PBEsol on HSE06 geometries predicts that the In–Au complex (In_Si–Au_Si) in Si (charge +1, spin 1/2, about Cs symmetry, nucleus: Si with 3 Si at 2.34 to 2.35 Å and 1 Au at 2.40 Å, with the most spin) has a spin density integrated over the atom's Voronoi cell of 0.147 electrons.
BEEF-vdW on rev-vdW-DF2 geometries predicts that an ordered monolayer of the amine C4H11N (R-NH2 → RNH2*, R = butyl) on bare (100)-oriented TiC surface (coverage 4.29 molecules nm⁻², 2 per surface cell) (remark: not checked against measurements) has an energy of reaction per attached molecule starting from the unfunctionalised substrate and the gas (negative if downhill) of -0.72 eV and a substrate work function before coating of 4.65 eV.
LAK ΔSCF on r2SCAN geometries gives the O atom (of those within 4 Å) whose 1s level changes most at an O vacancy holding two H (charge 0) in amorphous InGaZnO_x (In/Ga/Zn molar ratio 3/1/2) (remark: not checked against measurements; a learned potential made the glass; some sites include a lasting rearrangement of the glass) a site-averaged O 1s CLS (8 sites, site BE minus mean O BE in the defect-free film) of -0.10 eV, an O 1s core-level binding energy shift relative to the O average in the defect-free film (minimum over 8 sites) of -0.63 eV, a highest of 8 site-resolved oxygen 1s binding-energy shifts, with the oxygen mean in the defect-free film taken as zero of 0.48 eV and an O 1s binding energy shift scatter (1σ, 8 sites) of 0.39 eV.
r2SCAN-D4//ωB97X-D3(BJ) predicts that the gas-phase dissociative ionization e⁻ + VO(OEt)3 → VO(OEt)2⁺ + OEt + 2 e⁻ (remark: not checked against measurements; a structure keeps a stray imaginary mode) has a reaction threshold energy from thermochemistry at 0 K of 11.37 eV.
LAK on r2SCAN geometries predicts that an O atom (bonded to 3 In, 1 Ga and 1 Zn; 3.67 Å from the defect) at interstitial H (charge -1; as H on metal; nearest metals In at 1.8 Å, In at 2.2 Å, Zn at 2.8 Å, In at 3.2 Å and Ga at 3.4 Å) in amorphous InGaZnO_x (In/Ga/Zn molar ratio 3/2/1) (remark: such values missed their lab check; a learned potential made the glass; usually not the lowest form at this charge) has a ¹⁷O quadrupole coupling constant (C_Q) of -2.60 MHz.
r2SCAN+rVV10//rev-vdW-DF2 predicts that O/NiAl(100) adlayer system with atomic O on the Al termination (slab area 1.0 × 10⁻¹⁴ cm² per cell) (remark: not checked against measurements; the surface itself rearranges; may be far too high, as forms that rebuild the surface were set aside) has an average formation energy per adsorbate at a coverage of 8.0 nm⁻², relative to gas-phase O2 of -4.72 eV.
r2SCAN ΔSCF on r2SCAN+rVV10 geometries predicts that a C atom (bonded to O and Co; C-O 1.17 Å, C-Co 1.72 Å) of intact adsorbed dicobalt hexacarbonyl tert-butylacetylene on fluorinated (-111) face of monoclinic-phase HfO2 carrying 18.3 fluorine atoms per square nanometer (at a coverage of 0.76/nm²) (remark: not checked against measurements; the surface is metastable, as it has a lower form; a bond of the surface opens) has an initial-state part of the C 1s shift (relative to C bonded to O and Co in gaseous CCTBA) of 1.39 eV.
B3LYP-D4/C-PCM with no outer waters predicts that [Ga(C6H12NO4)(H2O)2]²⁺(aq) (octahedral, singlet, ligand bound by 2 alcohol OH, 1 amine N and 1 carboxyl O, protonated at coordinated alcohol O ×2; ligand, in any protonation state: bicinate) has an O–H bond length of the H with the most positive partial charge of 0.974 Å, a ZPE of 648.1 kJ mol⁻¹ and a ligancy of Ga of 6.
DFT (PBEsol) gives the band of the Si-N stretch of NH bonded to Hf and Si (one mode per cell) at the reacting site after the step N-Hf(NH2)(NEtMe)2* + NH3 → N-Hf(NH2)2(NEtMe)* + HNEtMe (earlier: Hf(NEtMe)4 binds at N-H and loses NEtMe as HNEtMe, then NH3 replaces the grafted group's NEtMe with NH2, releasing HNEtMe) on β-Si3N4(0001) covered with NH2 (6.0 nm⁻²) and NH (6.0 nm⁻²) (computational cell 1.5 nm² in area) (remark: the product may have lower forms) a mean bond length ⟨r⟩ of the stretching bonds of 1.714 Å.
r2SCAN+rVV10 gives the reaction O-H* + O-TiBr3* → (O)2TiBr2* + HBr (later ligand exchange; following O-H* + TiBr4 → O-TiBr3* + HBr; the grafted Ti is bonded to one O and one OH of the surface) on amorphous SiO2 with 4.1 OH per nm² (1.45 nm² cell) (remark: not checked against measurements; one patch of a glass that a learned potential made) a ΔE_rxn (separated products) of 0.57 eV, a reaction energy with products still adsorbed of 0.22 eV and a ΔE_des of the gaseous product of 0.35 eV.
r2SCAN+rVV10 gives the reaction Ti-O + H2 → Ti-H + H-O of one molecule with one Ti-O bond in SrTiO3 with an amorphous structure (minimum over the sampled bonds of this type) (remark: this method missed its lab check on reaction energies; a learned potential made the glass; the search is unsure in glasses with a metal; reducing the cations instead may be far more favourable; the attacked bond doesn't fully break) a net reaction energy E_rxn (reference: molecule in vacuum and empty glass matrix, negative values favorable) of 0.09 eV.
harmonic transition-state theory on r2SCAN+rVV10//rev-vdW-DF2 gives CH3CH(CH3)OH(ad) → CH3C(CH3)OH(ad) + H(ad) on Cp/Ru(0001) (Cp precoverage 1.9 × 10¹⁴ cm⁻²) (slab area 1.59 × 10⁻¹⁴ cm² per cell) (remark: the same calculation in rev-vdW-DF2 missed its lab check on clean surfaces' barriers; may be too fast, as any rise to the separated fragments isn't counted) a log10 of the forward rate constant in s⁻¹ at 200 °C of 3.8, a log10 of the forward rate constant in s⁻¹ at 300 °C of 5.3 and a log10 of the forward rate constant in s⁻¹ at 400 °C of 6.3.
LAK with a full core hole on r2SCAN geometries gives an O atom (neighbours Ga at 1.83 Å (which has 4 O), Ga at 2.01 Å (5 O), In at 2.24 Å (5 O); 3.27 Å from the defect) at an O vacancy (charge 0; the missing O was bonded to 2 In and 2 Ga; nearest metals In at 2.0 Å, In at 2.0 Å, Ga at 2.1 Å, Ga at 2.5 Å and Ga at 3.1 Å) in amorphous In-Ga-O with In:Ga = 1:5 (broadening width 1 eV, energies corrected to reproduce the experimental peak in ZnO) (remark: such values missed their lab check; a learned potential made the glass) an onset energy of the oxygen K-edge NEXAFS spectrum at the 0.25 Mb level of 531.65 eV, a center of gravity of the O K-edge absorption from 528 to 548 eV of 538.49 eV, a location of the 1st of 2 maxima in the O K-edge absorption cross-section of 534.2 eV and an O K-edge NEXAFS peak energy (2nd peak out of 2) of 540.4 eV.
LAK on r2SCAN geometries predicts that an O atom (bonded to 3 In and 1 Ga at 2.04 to 2.36 Å) in melt-quenched amorphous InGaZnO4 (quench rate 3 K/ps) (pristine structure from quench run 6) (remark: such values missed their lab check; a learned potential made the glass) has a ¹⁷O quadrupole coupling constant (C_Q) of 1.25 MHz.
HSE06 on r2SCAN geometries predicts that an O atom (bonded to 2 In and 1 Ga; to 3 In and 1 Ga without the defect; 2.68 Å from the defect) at an O vacancy holding two H (charge +2; as one H on metal and a hydroxyl; the missing O was bonded to 1 In, 2 Ga and 1 Zn; nearest metals Ga at 1.7 Å, Zn at 2.0 Å, In at 2.2 Å, Ga at 2.9 Å and In at 3.8 Å) in amorphous InGaZnO_x (In/Ga/Zn molar ratio 2/1/1) (remark: such values missed their lab check; a learned potential made the glass) has a ¹⁷O quadrupole coupling constant (C_Q) of 4.77 MHz.
harmonic transition-state theory on RPBE//rev-vdW-DF2 predicts that the reaction Co(CH2CCH2)(CO)* → Co(CO)* + CH2CCH2* on Co(0001) (remark: a ligand is bound by another atom than usual; the program warned about an electronic state; the saddle has no imaginary mode on a rigid slab) has a log₁₀(k_−1/s⁻¹), reverse step, per site with θ = 1 for each reacting adsorbate, T = 300 °C of 12.0.
r2SCAN meta-GGA predicts that Ru at an Ta site in a-Ru50Ta50 (averaged over the different sites) (remark: not checked against measurements; a learned potential made the glass; only 1 site gave a value; sites were chosen for an easy hop of the host's atom) has a hopping barrier to a neighbouring vacant Ta site of 1.44 eV.
r2SCAN+rVV10 on rev-vdW-DF2 geometries predicts that an ordered monolayer of the carboxylic acid C7H6O2 (R-COOH → RCOO* + ½ H2, R = phenyl) on adsorbate-free W2N(001) (tetragonal, β-Mo2N prototype) (coverage 3.64 molecules nm⁻², 2 per surface cell) (remark: not checked against measurements) has a substrate work function before coating of 3.92 eV.
RPBE + Boltzmann transport gives MoPt2-type WPt2 (remark: the same calculation in r2SCAN missed its lab check) an electron-phonon resistivity at 373 K along [100] of 12.5 uOhm cm, a phonon-limited electrical resistivity along b at 373 K of 26.5 uOhm cm, a ρph along the c axis at 373 K of 49.2 uOhm cm and a phonon-limited electrical resistivity at 373 K, averaged over directions of 21.7 uOhm cm.
rev-vdW-DF2 predicts that HCHO adsorbed on Ir(111) precovered with 3.1 acac per nm² (1.61 nm² cell, acac: acetylacetonate) (remark: the layer rearranges into a higher form than its reference, and a lower one may exist; the layer has a lower arrangement that the search missed; the search may have missed a lower arrangement of the layer) has a minimum bond length from adsorbed-species carbon to surface iridium of 2.12 Å, a minimum bond length from adsorbed-species oxygen to surface iridium of 2.04 Å, an adsorbate C–H bond length of 1.10 Å and an adsorbate C–O bond length of 1.40 Å.
r2SCAN meta-GGA gives vacancy-assisted In migration in ZrB2 [P6/mmm] (Zr sublattice, paired with V_Zr, rich limits at the elemental references or the onset of spontaneous vacancy formation, other compounds not considered) (remark: this method missed its lab check; may not be converged with the cell's size; diffusion in real samples may be far faster) an activation energy of diffusion with equilibrium vacancies, Zr-rich of 10.28 eV and an activation energy of diffusion with equilibrium vacancies, B-rich of 7.08 eV.
r2SCAN with HSE06 band edges predicts that a Sb substitutional on Mg in ordered Mg0.25Zn0.75Se [P-43m] (ordered alloy) (remark: a charge may not be stable; an unsure finite-size correction; the host's gap may be too narrow) has a trap level Et − Ev (2+/3+) of 0.05 eV and a trap depth Ec − Et (2+/3+) of 2.59 eV.
G0W0@ωB97X-D3(BJ)//ωB97X-D3(BJ) gives gaseous Rh(hfac)(C2H4) (name: (ethylene)(hexafluoroacetylacetonato)rhodium) (remark: not checked against measurements) a negative of the energy of occupied level 31 relative to vacuum, counted from the highest, degenerate levels grouped of 24.7 eV, a negative of the energy of occupied level 32 relative to vacuum, counted from the highest, degenerate levels grouped of 25.6 eV, a negative of the energy of occupied level 33 relative to vacuum, counted from the highest, degenerate levels grouped of 32.8 eV, a negative of the energy of occupied level 34 relative to vacuum, counted from the highest, degenerate levels grouped of 38.3 eV and a negative of the energy of occupied level 35 relative to vacuum, counted from the highest, degenerate levels grouped of 41.0 eV.
r2SCAN-D4//ωB97X-D3(BJ) predicts that the gas-phase formation of IrF4I2 and HF from IrF5I and HI by protonolysis (remark: the same calculation in ωB97M-V missed its lab check on transition metals' reaction enthalpies; a species has a lower, rearranged form; strong spin-orbit coupling is left out) has an enthalpy change of the reaction at 298 K of -81.0 kJ mol⁻¹.
DD-PBE0 on HSE06 geometries gives the Sn–Cd complex (Sn_Ga–Cd_Ga) in GaN (charge +1, spin 1/2, about Cs symmetry, nucleus: Cd with 4 N at 2.13 to 2.25 Å, part of the defect, 2.25 Å from the atom with the most spin) a spin density integrated over the atom's Voronoi cell of 0.043 electrons.
B3LYP-D4/C-PCM predicts that the seventh transition state in the aqueous cleavage of the Si-N bond of Si(OSiH3)2(NH2)-NHSiH3 (a cluster model of silicon oxynitride) by HF with H3PO4 (3 further explicit waters, etchant at 1 mol/L, its parts already together, associative path; at this point: Si-N breaks) has a Si–N_LG distance (LG: leaving group) of 2.848 Å and a modulus of the imaginary frequency ωi of 71 1/cm.
r2SCAN meta-GGA predicts that the vacancy–C complex (v_N–C_N) in sinoite (Si2N2O) (in the q = +2 charge state) has a Bader charge on a single Si atom at 1.4 Å from the defect centre of 2.82 e, a net Bader charge of one silicon atom located 2.4 Å from the center of the defect, for the lower-valued of 2 kinds of site there of 2.98 e, a Bader charge of one Si atom 2.4 Å from the defect center (higher value of the 2 types at that distance) of 3.08 e, a Bader charge on a single O atom at 2.5 Å from the defect centre of -1.63 e, a mean Bader charge on 2 N atoms at 2.6 Å from the defect centre of -2.30 e and a Bader charge on a single Si atom at 2.8 Å from the defect centre of 3.07 e.
r2SCAN meta-GGA predicts that a Sn substitutional on Mg in MgO (net spin moment: 1 μB for charge +1, 0 μB for charge 0) (remark: one charge is never the lowest (negative U); this method missed its lab check) has a trap level Et − Ev (0/+) of 3.59 eV and a trap depth Ec − Et (0/+) of 2.10 eV.
DFT-LDA gives single-layer α-In2Se3-structured Ga2S2Se with atomic planes S/Ga/S/Ga/Se from the bottom up (reversed polarity, variable cell, referenced to the polar form with the fourfold metal below) (remark: not checked against measurements) a relative energy (polar phase set to zero) of 31.04 meV per 5-atom cell.
LDA on r2SCAN+rVV10 geometries predicts that a parallel-plate capacitor of wurtzite-type Al0.67Sc0.33N(0001) with both Pt(111) plates grounded (8 cation planes thick, ordered alloy with zigzag chains of the rarer cation, fcc Pt strained to fit the film, abrupt single-domain model, with 1 N removed and 1 O added for each outermost cation at its top interface, at the top electrode) (remark: the same calculation in r2SCAN+rVV10 missed its lab check; a band edge is near the Fermi level in r2SCAN+rVV10, so carriers may spill into the film; includes any change in the interface's bonding) has a change in electron Schottky barrier height on polarization reversal (P away from minus toward the electrode) of 1.74 eV.
r2SCAN meta-GGA gives Hf on Ti's site in amorphous Ti47N33O20 (mean over sites) (remark: not checked against measurements; a learned potential made the glass) a substitution energy relative to bulk Hf and bulk Ti of 0.26 eV.
PBEsol on HSE06 geometries gives a Sc substitutional on Hf in zircon-type HfSiO4 (charge 0, spin 1/2, about C1 symmetry, nucleus: Sc with 8 O at 2.08 to 2.71 Å, part of the defect, 2.71 Å from the atom with the most spin) (remark: a lower, rearranged state exists) a spin density integrated over the atom's Voronoi cell of -0.001 electrons.